First-principles data

Ga1 Ir2 Ni1 Si2 Ti3 (Amm2, orthorhombic); MACE-MPA-0 (machine-learned potential); bulk modulus 160 GPa
Co4 Cu1 Fe1 Pd3 Pt3 (Pm, monoclinic); EAM (force field); bulk modulus 209 GPa
Ca3Y3As2PS3 (Cm); DFT (r2SCAN); bulk modulus 68 GPa
Ag1 Au1 Ta3 (I4mm, tetragonal); SevenNet-l3i5 (machine-learned potential); bulk modulus 159 GPa
La1 Mg1 Rh1 Si2 (F222, orthorhombic); DFT (r2SCAN); bulk modulus 108 GPa
ordered Hf0.25Zr0.5Ti0.25N (P3m1, trigonal); DFT-PBEsol; bulk modulus 270 GPa
Mn1 Pd2 Pt2 Zn3 (Pmmm, orthorhombic); PET-OMat-S (machine-learned potential); bulk modulus 151 GPa
Ag1 Al1 Si1 Te4 (I-4, tetragonal); DFT (r2SCAN); bulk modulus 32 GPa
Al7 Ni2 Ru5 (P4/mmm, tetragonal); PET-OMat-S (machine-learned potential); bulk modulus 181 GPa
Al2 Cu3 In1 Se6 (C2, monoclinic); PET-MAD-S 1.6+D3(BJ) (machine-learned potential); bulk modulus 30 GPa
La1 Lu1 O3 (C2/m, monoclinic); DFT (r2SCAN); bulk modulus 130 GPa
YAgIn (P-62m); PET-OMat-S (machine-learned potential); bulk modulus 68 GPa
Ag1 Au8 (I4/mmm, tetragonal); PET-OMat-S (machine-learned potential); bulk modulus 128 GPa
Co2 Mo1 Ti3 (P4/mmm, tetragonal); DFT-PBEsol; bulk modulus 189 GPa
Ti5MoMn6 (Immm); DFT-PBEsol; bulk modulus 215 GPa
Au2 Co1 Sc3 (P4/mmm, tetragonal); PET-OMat-S (machine-learned potential); bulk modulus 108 GPa
GaSnTe (R-3m); DFT (LDA); bulk modulus 33 GPa
Rb2K2Cd2SnSi (Amm2); PET-OMat-S (machine-learned potential); bulk modulus 13 GPa
MgHgPbSiP4 (I-4); DFT-PBEsol; bulk modulus 66 GPa
Cu7AuIn (Imm2); PET-MAD-S 1.6 (machine-learned potential); bulk modulus 122 GPa
Al2 Ga1 Hf1 Zn3 (C2/m, monoclinic); SevenNet-0 (machine-learned potential); bulk modulus 78 GPa
Cd2 Hg4 S1 Te6 Zn1 (Cm, monoclinic); Stillinger-Weber (force field); bulk modulus 46 GPa
La4BBrCl4 (C2/m); PET-MAD-S 1.6 (machine-learned potential); bulk modulus 23 GPa
ordered CaY2Al0.5Ga0.5O (I4/mmm, tetragonal); DFT (LDA); bulk modulus 87 GPa
Mg1 Sc2 Se4 (P-42m, tetragonal); SevenNet-0 (machine-learned potential); bulk modulus 31 GPa
ordered Cs0.5Rb0.5KPtTe2 (C2, monoclinic); hybrid DFT (HSE06); bulk modulus 23 GPa
Cd4 Hg1 S3 Te3 Zn1 (Cm, monoclinic); PET-OMAD-S (machine-learned potential); bulk modulus 49 GPa
CaMg2P2O8 (P-3); MACE-MPA-0 (machine-learned potential); bulk modulus 79 GPa
Br2 I1 In1 K1 (P1, triclinic); PET-OMAD-S+D3(BJ) (machine-learned potential); bulk modulus 18 GPa
Hf1 P2 Sc1 (I4_1/amd, tetragonal); DFT-PBEsol; bulk modulus 130 GPa
ordered Sb2S0.5Te2.5 (Cm, monoclinic); SevenNet-0+D3(BJ) (machine-learned potential); bulk modulus 41 GPa
Au1 Ni3 Sb8 (R-3, rhombohedral); DFT-PBEsol; bulk modulus 100 GPa